Simulation summary

rev-vdW-DF2 run on adsorbed W(CO)6 on bare W(110), non-dissociative adsorption, θ = 0.88 nm⁻² (remark: partly dissociated, with a bond stretched by over 18%; at best metastable, as a reacted form is lower in r2SCAN+rVV10) finished: shortest bond from adsorbate W to surface W = 2.72 Å
rev-vdW-DF2 run on decomposition of adsorbed Zn(C2H5)F to adsorbed ZnF and adsorbed C2H5 on the Ir(111) surface (remark: this method puts whole depositions too far uphill) finished: reaction energy (each species adsorbed separately) = -0.78 eV
PBE0-D3(BJ) run on the gas-phase reaction NHNH → H2 + N2 (remark: not checked against measurements) finished: reaction enthalpy at 298 K = -167.3 kJ/mol, reaction entropy at 298 K and 1 bar = 104 J/(mol K)
r²SCAN run on non-crystalline InGaZnO4 formed by cooling at 3 kelvin per picosecond, O atom (neighbours Ga at 1.84 Å (which has 4 O), Ga at 1.86 Å (4 O), Zn at 2.07 Å (5 O); H at 2.27 Å; 2.27 Å from the defect) at interstitial H (charge -1; as H on metal; nearest metals In at 1.8 Å, Ga at 1.9 Å, Ga at 2.5 Å, Ga at 2.8 Å and In at 3.8 Å) (remark: such values missed their lab check; a learned potential made the glass; usually not the lowest form at this charge; includes a lasting rearrangement of the glass) finished: quadrupole coupling C_Q of ¹⁷O = -3.68 MHz, field-gradient asymmetry η = 0.74
optB88-vdW//r2SCAN+rVV10 run on a-SiO2 slab with 4.1 surface OH per nm², reaction O-H* + HfCp2Me2 → O-Hf(C5H5)2Me* + CH4 (HfCp2Me2 = bis(cyclopentadienyl)dimethylhafnium) at a full inhibitor layer of butylphosphonic acid (bound by BuPO3H2 + OH* → PC4H10O3* + H2O; 3.4 per nm²), less one molecule per cell,, 1.45 nm² periodic slab model (remark: not checked against measurements; a higher saddle may lie on the way; one patch of a glass that a learned potential made; the slab has a lower form) finished: transition-state energy (relative to the separated reactants) = -0.34 eV, activation barrier (from the adsorbed state) = 0.80 eV, shift of the transition-state energy by the inhibitor (inhibited less uninhibited surface, each at its best site) = 0.72 eV
PBE0-D3(BJ)//ωB97X-D3(BJ) run on gaseous MnH(CO)3⁺, sextet, cation of: tricarbonylhydridomanganese (remark: a ground state's spin is unsure) finished: electronic energy of the quartet relative to the sextet = -0.04 eV
HSE06 run on Tl (Fm-3m, No. 225), after r2SCAN structural relaxation (remark: the lattice has imaginary phonons at 295 K in one or more functionals) finished: product ρλ of resistivity and mean free path (constant mean free path) = 8.14 ×10⁻¹⁶ Ω m²
r2SCAN + SOC run on MoSi2-type Au2Al (I4/mmm, No. 139), after r2SCAN structural relaxation (remark: the lattice has imaginary phonons at 295 K in one or more functionals) finished: product ρλ of resistivity and mean free path (constant mean free path, along a) = 10.1 ×10⁻¹⁶ Ω m², product ρλ of resistivity and mean free path (constant mean free path, along c) = 14.6 ×10⁻¹⁶ Ω m², product ρλ of resistivity and mean free path (constant mean free path, from the conductivity's mean over directions) = 11.3 ×10⁻¹⁶ Ω m²
r2SCAN on r2SCAN+rVV10 geometries run on Si(100)-(2×1), with one H on each dimer atom, C atom (in C4F5; bonded to 2 F and C; 3.4 Å above the adsorbate-free surface's top heavy atom) of reacted hexafluorobutadiene (split into C4F5 (on Si) and F (on Si)), coverage 0.85 per nm² (remark: other products may be lower; less sure, as electrons probably drifted into a level that the hole pulls down) finished: Bader charge of C (with the core hole, counting its charge) = 0.26 e, adsorbate's gain of Bader electrons with the core hole (which overstates the charge transfer) = 0.19
rev-vdW-DF2 run on Mo(PF3)5 adsorbate on the Si termination of hexagonal MoSi2(10-11) (remark: this method missed its lab check) finished: formation energy (against Mo(s), HF(g), PH3(g) and H2(g)) = -10.15 eV
r2SCAN+rVV10 run on CF/RuAl(110) adsorption system with a bare substrate, non-dissociative adsorption, θ = 1.00 nm⁻² (remark: at best metastable, as a reacted form is lower in r2SCAN+rVV10) finished: deformation energy of the surface = 0.15 eV, deformation energy of the adsorbate = 0.05 eV, interaction energy of the deformed adsorbate and surface = -5.59 eV, nonlocal dispersion term of the adsorption energy = -0.16 eV, zero-point energy change on adsorption = 0.08 eV, highest harmonic wavenumber of the adsorbate = 1135 cm-1
r²SCAN run on beta-Ga2O3 (C2/m, No. 12), (Li_Ga + H_i) complex, charge -1, at a 4-fold site of Ga, Cs symmetry, local vibrational mode: the highest of 2, mainly a stretch of O-H finished: anharmonic fundamental wavenumber (along this mode alone) = 3491 cm-1, anharmonic first-overtone wavenumber = 6801 cm-1, anharmonic fundamental wavenumber (with D in place of H) = 2576 cm-1, anharmonic H/D wavenumber ratio = 1.355, anharmonic change of the wavenumber (from the harmonic one) = -4.8 %
r2SCAN on r2SCAN+rVV10 geometries run on bare Ru(0001) slab, surface Ru atom (bonded to 9 Ru, and to Cl of the adsorbate; level with the adsorbate-free surface's top heavy atom; one of 3 alike) beside intact adsorbed SiCl4, adsorbate coverage of 0.99 per nm² (remark: at best metastable, as a reacted form is lower) finished: Bader charge of Ru (ground state) = 0.00 e, Bader charge of Ru (with the core hole, counting its charge) = -0.27 e
rev-vdW-DF2 run on the reaction cyclo[CCCH2CHCCHCHCH2]* → cyclo[CCCH2CHCCCHCH2]* + H* on Rh(211) finished: C-H distance in the transition state (breaking bond) = 1.58 Å, magnitude of the transition state's imaginary frequency (rigid slab) = 829 cm-1, net Bader charge on the adsorbate in the transition state = -0.67 e, zero-point correction to the forward barrier = -0.10 eV
r2SCAN-D4/SMD//B3LYP-D4 with no outer waters run on the aqueous equilibrium [Zn(H2O)6]²⁺ + C3H3N2⁻ ⇌ [Zn(C3H4N2)(OH)(H2O)3]⁺ + 2 H2O, ligand, in any protonation state: imidazole (remark: the same calculation in ωB97M-V/SMD missed its lab check; the method's mean absolute error on like measurements is 8.8 log units) finished: log10 of the binding constant at 25 °C = 13.5
r2SCAN+rVV10 run on vacuum-separated ZrO2 (001) slab containing 2 cation layers and constructed from the monoclinic structure (space group P21/c), 27 Å² surface cell, 2 H2O added to each of the top and bottom faces (remark: not checked against measurements; sensitive to the arrangement of H; the k-mesh can miss a band edge) finished: ionisation energy (mean of both faces) = 6.52 eV, electron affinity (mean of both faces) = 2.10 eV, calculated band gap (counting any surface states) = 4.42 eV
r2SCAN+rVV10//rev-vdW-DF2 run on reaction Al(N(CH3)2)(Cp)* → Al(N(CH3)2)* + (Cp)* on Al-terminated θ-CuAl2(001) (remark: this method puts whole depositions too far uphill) finished: reaction energy (each species adsorbed separately) = 0.25 eV
r2SCAN+rVV10 on r2SCAN geometries run on adsorbate-free Pt(111), one impact of a neutral 6.8 eV Xe atom, incidence angle 30° from the surface normal, impact parameters 1.24 and 1.32 Å to two top-layer Pt atoms, slab at 0 K, at peak force on the projectile (remark: not checked against measurements; one trajectory, not a mean) finished: potential energy (relative to the slab at rest and the projectile far away) = 2.92 eV
r2SCAN+rVV10 run on Pt adatom on freestanding 1H-MoS2 (monolayer) with one Mo atom substituted by Nb, TS for passing through the sheet finished: shortest Pt-Nb distance = 2.86 Å, deformation energy of the sheet = 6.48 eV
HSE06+rVV10 on r2SCAN+rVV10 geometries run on Rh single atom on defective free-standing 1H-MoS2 monolayer with a four-atom vacancy (1 Mo + 3 neighbouring S) cut from the upper side (remark: not checked against measurements; the top is a crossing of two electronic states; assumes that the spin changes freely; leaving the opening costs more) finished: barrier to pass through the sheet from where it lands (from above) = 0.23 eV, barrier to pass through the sheet from where it lands (from below) = 0.18 eV
PBE0-D3(BJ)//ωB97X-D3(BJ) run on the reactant complex of the gas-phase ligand exchange Ta(CH3)3Cl2 + Si2H6 → TaH(CH3)2Cl2 + CH3SiH2SiH3, singlet (remark: not checked against measurements) finished: enthalpy at 298 K relative to the separated reactants = -9.2 kJ/mol
r2SCAN+rVV10 run on tetragonal (P42/nmc) Hf0.5Zr0.5O2 with Sc on 6.25% of the cation sites and F on 3.12% of the anion sites, stress-free, one quasi-random Hf15Zr15Sc2O62F2 cell finished: effective coordination number of Sc = 6.1, mean bond length of Sc = 2.114 Å, effective coordination number of Hf = 6.4, mean bond length of Hf = 2.129 Å, effective coordination number of Zr = 6.7, mean bond length of Zr = 2.156 Å
r2SCAN with HSE06 band edges run on zinc-blende ZnSe (F-43m), interstitial Co (remark: a lower state may be missing; such peaks were too low in GaN) finished: emission peak if radiative (electron capture at charge +2) = 1.43 eV
r²SCAN run on C (Fd-3m, No. 227), H_C, neutral, off-center H, 1 unpaired electron finished: distance from H to C (the nearest C among the neighbors of H and of its starting site) = 1.08 Å, stretching force constant between H and C (the nearest C among the neighbors of H and of its starting site) = 28.9 eV/Å², distance from H to C (the 2nd to 3rd nearest C among the neighbors of H and of its starting site) = 1.96 Å, stretching force constant between H and C (the 2nd to 3rd nearest C among the neighbors of H and of its starting site) = 0.4 eV/Å², distance from H to C (the 4th nearest C among the neighbors of H and of its starting site) = 1.99 Å, stretching force constant between H and C (the 4th nearest C among the neighbors of H and of its starting site) = 1.1 eV/Å²
scalar-relativistic r2SCAN run on an isolated pair of neutral Cr and Pb atoms, lowest electronic state found, spin-unrestricted finished: expectation value of S² (0.7 Å apart) = 0.00, expectation value of S² (0.8 Å apart) = 0.00, expectation value of S² (0.9 Å apart) = 0.00, expectation value of S² (1 Å apart) = 0.24, expectation value of S² (1.1 Å apart) = 0.94, expectation value of S² (1.2 Å apart) = 3.20
PBEsol run on Al0.67Sc0.33N in the flat-layer P6_3/mmc-type hexagonal structure (planarity imposed), 4.17% of cation sites occupied by Y, 0 GPa, Al30Sc16Y2N48 quasirandom supercell, single configuration (remark: not checked against measurements) finished: lattice constant a = 3.460 Å, lattice constant c = 4.320 Å
transition-state theory on r2SCAN+rVV10 run on pristine (100) surface of TiN, reaction Ru(chd)(CO)3 → C9H7O3Ru* + H* (by C-H scission, on the surface's metal atoms; Ru(chd)(CO)3 = tricarbonyl(1,3-cyclohexadiene)ruthenium) at a full inhibitor layer of acetylacetone (enol) (bound by Hacac → C5H7O2* + ½ H2; 3.4 per nm²), less one molecule per cell,, 10 Pa gas pressure, 1.78 nm² cell (remark: not checked against measurements; from a constrained structure, not a true saddle; its electronic state is in doubt; with estimated vibrations) finished: Arrhenius activation energy of the reaction from the adsorbed state (250 °C) = 1.76 eV, log10 of the prefactor of the reaction from the adsorbed state in s⁻¹ (250 °C) = 12.3, log10 of the rate constant of the reaction from the adsorbed state in s⁻¹ (250 °C) = -4.6
LAK + Boltzmann transport with a constant mean free path run on YCBr (C2/m), r2SCAN structure, axes b < a < c (remark: the same calculation in r2SCAN missed its lab check; without dispersion, so weakly bound layers or chains may lie too far apart; so anisotropic that a polycrystal's value can lie far from the mean; numerically unsure, as it hardly conducts in one direction) finished: apparent carrier density from the size of the mean Hall coefficient at 295 K = 1.13 ×10²² cm⁻³
ωB97M-V//r2SCAN+rVV10 run on HCl on fluorinated cubic bixbyite In2O3(111) at 10.1 F nm⁻², coverage 0.56 per nm², reacted: split into Cl (on In) and H (on F), 1 Cl-H bond opened (remark: not checked against measurements; one of several forms of this termination; other products may be lower) finished: reactive adsorption energy from the gas (negative if exothermic) = -1.12 eV
ωB97X-D3(BJ) run on gaseous BOBr, name: bromooxoboron finished: B-O distance = 1.204 Å, B-Br distance = 1.840 Å, Br-B-O angle = 180 degrees
rev-vdW-DF2 run on SiF2N(CH3)2* → SiFN(CH3)2* + F* on the Si-terminated CoSi2(111) surface (remark: not checked against measurements) finished: reaction energy (each species adsorbed separately) = 0.79 eV
ωB97X-D3(BJ) run on reactant complex of the gas-phase ligand exchange WH2Cp2 + Al(CH3)3 → WH(CH3)Cp2 + AlH(CH3)2, 2S+1 = 1 finished: entropy at 298 K and 1 bar relative to the separated reactants = -179.3 J/(mol K), W-Al distance (additional bond between the two reactants) = 3.05 Å, W-Al Mayer bond order (additional bond between the two reactants) = 0.29, total Hirshfeld charge on the first reactant's atoms = 0.37 e